Simulation summary

At the hybrid DFT (HSE06) level, ZrSc2Al9 in P-3m1 (remark: doubtful: it includes the strain energy of another functional's geometry) shows an E_form of -0.51 eV per atom.

According to r2SCAN+rVV10, Co₃Mn₃Zr₃Si₂Ge in Imm2, #44 (remark: doubtful: it includes the strain energy of another functional's geometry) has an E_form of -0.30 eV per atom.

At the LAK level, Au₆PdIn in I4/mmm, #139 (remark: doubtful: it includes the strain energy of another functional's geometry) shows an E_form of -0.09 eV per atom.

At the DFT (r2SCAN) level, La3ZnIn2 in P4/mmm shows an E_form of -0.54 eV per atom.

At the SCAN level, ZnCaOTe in P6₃mc, #186 (remark: doubtful: it includes the strain energy of another functional's geometry) shows an E_form of -1.76 eV per atom.

At the DFT (r2SCAN) level, AlMgSr in P4/nmm, #129 shows an E_form of -0.18 eV per atom.

According to PET-OMat-S (machine-learned potential), Rh₄TiTa₃ in I4/mmm, #139 has an E_form of -0.52 eV per atom.

According to r2SCAN+SOC, ZnTi₄ in I4/mmm, #139 has an E_form of -0.08 eV per atom.

At the DFT (LDA) level, Ga₆HfY in P4/mmm, #123 shows an E_form of -0.51 eV per atom.

At the hybrid DFT (HSE06) level, Ta2PtCu3 in R-3m shows an E_form of -0.02 eV per atom.

According to r2SCAN+rVV10, CdPt₅ in Cmmm, #65 (remark: doubtful: it includes the strain energy of another functional's geometry) has an E_form of -0.17 eV per atom.

At the hybrid DFT (HSE06) level, MoTiCN in P3̄m1, #164 (remark: doubtful: it includes the strain energy of another functional's geometry) shows an E_form of -0.72 eV per atom.

At the rev-vdW-DF2 level, CrCu2ScN in P4/mmm shows an E_form of 0.08 eV per atom.

According to mBEEF, Li₂KF₃ in Immm, #71 has an E_form of -3.11 eV per atom.

According to DFT (PBEsol), CdPb₃TeS₃ in Pmmm, #47 has an E_form of -0.42 eV per atom.

According to PET-MAD-S 1.6+D3(BJ) (machine-learned potential), SnCdLiNaTe₄ in I4̄, #82 has an E_form of -0.66 eV per atom.

At the DFT (PBEsol) level, Zn2Pb2SeS3 in Pm shows an E_form of -0.59 eV per atom.

At the DFT (r2SCAN) level, FeCr₃W₂ in Amm2, #38 shows an E_form of 0.29 eV per atom.

At the PET-MAD-S 1.6 (machine-learned potential) level, Cu₂AgSiS₄ in I4̄2m, #121 shows an E_form of -0.50 eV per atom.

At the SG4 level, InLu₂ in P6₃/mmc, #194 shows an E_form of -0.36 eV per atom.

According to DFT (r2SCAN), Cu2GeS2Se in Imm2 has an E_form of -0.40 eV per atom.

At the DFT (PBEsol) level, Al2Ga2PAs3 in Pmm2 shows an E_form of -0.40 eV per atom.

According to DFT (PBEsol), KCs₂OI in P4/mmm, #123 has an E_form of -1.31 eV per atom.

According to TM, Bi2PbSnO6 in R-3 (remark: doubtful: it includes the strain energy of another functional's geometry) has an E_form of -1.40 eV per atom.